{"formula": "NH on Si-terminated h-MoSi2(10-11)", "xc": "rev-vdW-DF2", "d(N_ads–Si_surf), shortest [angstrom]": 1.83, "d(N_ads–Mo_surf), shortest [angstrom]": 2.25, "r(N–H) within the adsorbate [angstrom]": 1.02}
{"formula": "SiI2N(C(CH3)(NCH(CH3)2))(CH(CH3)2) adsorbed on Si-terminated CoSi2(111)", "xc": "rev-vdW-DF2", "d(N_ads–Si_surf), shortest [angstrom]": 1.95, "d(Si_ads–Co_surf), shortest [angstrom]": 2.21, "shortest Si_ads–Si_surf distance [angstrom]": 2.83, "largest C-C bond length inside the adsorbate [angstrom]": 1.54, "maximum C–N bond distance in the adsorbate [angstrom]": 1.50, "r(N–Si) within the adsorbate [angstrom]": 1.83}
{"formula": "Al(NMe2)3 adsorbed on amorphous SiO2 with 4.1 OH per nm²", "case": "intact molecule, surface coverage 0.69 nm^-2", "xc": "r2SCAN+rVV10", "remark": "one small patch, and a learned potential made the glass; the surface is metastable, as it has a lower form; at best metastable, as a reacted form is lower in r2SCAN+rVV10", "length of the shortest adsorbate-to-surface N-Si bond [angstrom]": 2.07, "length of the shortest adsorbate-to-surface Al-O bond [angstrom]": 1.87, "shortest hydrogen bond donated by surface O-H groups, H···N distance [angstrom]": 1.54, "largest change in Al-N bond length on adsorption [angstrom]": 0.136, "largest change in C-N bond length on adsorption [angstrom]": 0.032, "largest change in C-H bond length on adsorption [angstrom]": -0.014}
{"formula": "Zr(NMe2)4 adsorbed on bare NiSi(010), in the setting Pnma, whose b is the shortest axis", "case": "coverage 0.44 per nm², intact", "xc": "vdW-DF2", "remark": "partly dissociated, with a bond stretched by over 18%; the thin slab distorts; the surface is metastable, as it has a lower form", "length of the shortest adsorbate-to-surface N-Si bond [angstrom]": 1.91}
{"formula": "N(CH3)2 adsorbed on Si-terminated TaSi2(10-12)", "xc": "rev-vdW-DF2", "d(N_ads–Si_surf), shortest [angstrom]": 1.84, "d(N_ads–Ta_surf), shortest [angstrom]": 2.35, "r(C–H) within the adsorbate [angstrom]": 1.10, "maximum C–N bond distance in the adsorbate [angstrom]": 1.49}
{"formula": "NH3 on the Si(100)-(2×1):Cl surface, one Cl on every dimer atom", "case": "intact molecule, surface coverage 0.85 nm^-2", "xc": "r2SCAN+rVV10", "length of the shortest adsorbate-to-surface N-Si bond [angstrom]": 2.18, "shortest H···Cl hydrogen-bond distance (adsorbate N-H donor) [angstrom]": 2.42, "largest change in N-H bond length on adsorption [angstrom]": 0.006}
{"formula": "N adatom on Co/Si-terminated CoSi(100) at an initial Si adatom coverage of 15.4 nm⁻²", "case": "cell cross-section 1.17 nm^2", "xc": "rev-vdW-DF2", "remark": "the surface itself rearranges", "d(N_ads–Si_surf), shortest [angstrom]": 1.77}
{"formula": "atomic N adsorbed on bare C54-TiSi2(001)", "case": "adsorbate loading of 0.64 per nm²", "xc": "RPBE", "remark": "may include a relaxation of the slab itself; the thin slab distorts; the surface is metastable, as it has a lower form", "length of the shortest adsorbate-to-surface N-Si bond [angstrom]": 1.77}
{"formula": "SiClOCH(CH2N(CH3)2)(CH3) adsorbed on the Si-terminated (111) surface of NiSi2", "xc": "rev-vdW-DF2", "d(N_ads–Si_surf), shortest [angstrom]": 2.15, "d(O_ads–Si_surf), shortest [angstrom]": 1.89, "shortest Si_ads–Si_surf distance [angstrom]": 2.38, "d(Si_ads–Ni_surf), shortest [angstrom]": 2.43, "largest C-C bond length inside the adsorbate [angstrom]": 1.53, "maximum C–N bond distance in the adsorbate [angstrom]": 1.50}
{"formula": "adsorbed SiN(CH3)2 on the Si-terminated (011) facet of IrSi (axes chosen so that b < a < c)", "xc": "rev-vdW-DF2", "d(N_ads–Si_surf), shortest [angstrom]": 1.88, "d(Si_ads–Ir_surf), shortest [angstrom]": 2.36, "shortest Si_ads–Si_surf distance [angstrom]": 2.88, "maximum C–N bond distance in the adsorbate [angstrom]": 1.49, "r(N–Si) within the adsorbate [angstrom]": 2.06}
{"formula": "adsorbed (CH3)3CNH on Si-terminated tetragonal WSi2(112)", "xc": "rev-vdW-DF2", "d(N_ads–Si_surf), shortest [angstrom]": 1.73, "largest C-C bond length inside the adsorbate [angstrom]": 1.54, "r(C–N) within the adsorbate [angstrom]": 1.48}
{"formula": "N2O adsorbate on a bare β-Si3N4(0001) slab", "case": "intact molecule, surface coverage 0.67 nm^-2", "xc": "r2SCAN+rVV10", "remark": "the surface is metastable, as it has a lower form", "length of the shortest adsorbate-to-surface N-Si bond [angstrom]": 2.16, "length of the shortest adsorbate-to-surface O-Si bond [angstrom]": 1.69, "d(N_ads–N_surf), shortest [angstrom]": 1.37, "largest change in N-O bond length on adsorption [angstrom]": 0.197, "largest adsorption-induced change in N-N bond length [angstrom]": 0.135}